According to PBEsol, FeMoAs₂ in Pmn2₁ has a density of states within about 0.4 eV of the Fermi level of 0.720 states/eV per atom, a spin polarisation near the Fermi level of -46.61 % and a largest spin moment on one atom of 1.921 μB.
According to rev-vdW-DF2, a substitutional gallium impurity at the tin site in ordered Sn₀.₂₅Si₀.₂₅Ge₀.₅ in R3m (1 in 7) has a density of states within about 0.4 eV of the Fermi level of 0.128 states/eV per atom.
According to PBEsol, a neutral antimony vacancy in a sheet of AlSb (aluminium antimonide) (36-atom cell) has a density of states within about 0.4 eV of the Fermi level of 0.462 states/eV per atom.
At the optB88-vdW level, a neutral S-on-Te antisite in Hf2SSe2Te in P3m1 (24-atom cell) shows a density of states within about 0.4 eV of the Fermi level of 0.344 states/eV per atom.
At the PBEsol level, TiIn₃O₆ in R3 (remark: doubtful) shows a density of states within about 0.4 eV of the Fermi level of 0.280 states/eV per atom and a spin polarisation near the Fermi level of 34.67 %.
At the r2SCAN level, a neutral Si vacancy (next to 2 Si and 6 Zr) in ZrSi2 in Cmcm (30-atom cell) shows a density of states within about 0.4 eV of the Fermi level of 0.239 states/eV per atom.
According to PBE, a substitutional zinc impurity at the silicon site (next to 2 Si, 2 Ti and 3 Zr) in Zr₂TiPtSi₄ in Pm (6.25% Zn) has a density of states within about 0.4 eV of the Fermi level of 0.515 states/eV per atom.
At the vdW-DF-cx level, a substitutional chlorine impurity at the sulfur site (site 4 of 4) in W₃ReS₈ in Pmm2 (6.25% Cl) shows a density of states within about 0.4 eV of the Fermi level of 0.147 states/eV per atom.